Calculated properties

At the DFT (r2SCAN) level, MoSi₂ (C11b), (103)[010] symmetric tilt GB, P on Mo site (one segregated atom for every 0.99 nm² of boundary) (remark: not checked against measurements) shows a segregation energy at the most stable site, relative to a substitutional site in bulk MoSi₂ (negative = favorable segregation) of -1.49 eV.